Within DFT-r2SCAN, Ta3Co10Ni2Ge in No. 69 is found to have a density of 11.76 g/cm³, an energy above competing phases of 126 meV/atom, a cohesive energy of 5.33 eV/atom and a states at Fermi level of 0.66 per eV per atom. Within DFT-r2SCAN, YMg4Cu in Cmmm is found to have a density of 3.15 g/cm³, an energy above competing phases of -3 meV/atom, a cohesive energy of 2.61 eV/atom and a states at Fermi level of 0.49 per eV per atom. NiPSe in Pbca was studied in DFT-r2SCAN, where its density equals 5.97 g/cm³, its energy above competing phases equals 71 meV/atom, its cohesive energy equals 3.83 eV/atom and its states at Fermi level equals 0.56 per eV per atom. Within DFT-r2SCAN, CuSbTe in No. 164 is found to have a density of 6.14 g/cm³, a cohesive energy of 2.95 eV/atom and a states at Fermi level of 0.254 per eV per atom. In the lab, LiAlSiO4 (eucryptite, R-3) shows a density of 2.661 g/cm³ (calculated from X-ray cell). LiAlSiO4 in No. 82 was studied in DFT-r2SCAN, where its density equals 2.60 g/cm³, its energy above competing phases equals 48 meV/atom and its cohesive energy equals 6.01 eV/atom. AgMo2O7 in No. 4 was studied in r²SCAN+U, where its density equals 4.26 g/cm³. Ca2DyTaO6 in No. 146 was studied in DFT-r2SCAN, where its density equals 6.32 g/cm³ and its energy above competing phases equals 17 meV/atom. Within r²SCAN+rVV10, Ni6HgIn in No. 187 is found to have a density of 10.99 g/cm³, an energy above competing phases of 129 meV/atom, a cohesive energy of 4.03 eV/atom and a states at Fermi level of 0.93 per eV per atom. Sr10Sb2Te7 in No. 119 was studied in r²SCAN+rVV10, where its density equals 4.67 g/cm³, its energy above competing phases equals 36 meV/atom and its cohesive energy equals 4.04 eV/atom. Cs2La2AsS2 in No. 166 was studied in optB86b-vdW, where its density equals 4.30 g/cm³, its energy above competing phases equals 33 meV/atom and its states at Fermi level equals 0.35 per eV per atom. SmRhO3 in No. 11 was studied in r²SCAN+rVV10, where its density equals 8.60 g/cm³. Li2BiNbO6 in No. 146 was studied in DFT-r2SCAN, where its density equals 6.21 g/cm³, its energy above competing phases equals 42 meV/atom and its cohesive energy equals 4.94 eV/atom.